Simulation summary

HSE06 gives an O vacancy near the interface of amorphous Al2O3 on ZnO(11-20) (3.9 Å into the ZnO from interface 2, at a site bonded to 4 Zn) (remark: one site in one model; a metastable level; this method missed its lab check) a trap energy ET − EV for the +2/+1 transition, with respect to the ZnO valence band of 1.93 eV, a (+2/+1) charge transition level below the CBM of ZnO of 0.59 eV, an Et − Ev (+2/+1), a-Al2O3 of 2.51 eV, an EC − Et (+2/+1, a-Al2O3) of 2.93 eV, a trap energy ET − EV for the +1/0 transition, with respect to the ZnO valence band of 1.43 eV and a (+1/0) charge transition level below the CBM of ZnO of 1.10 eV.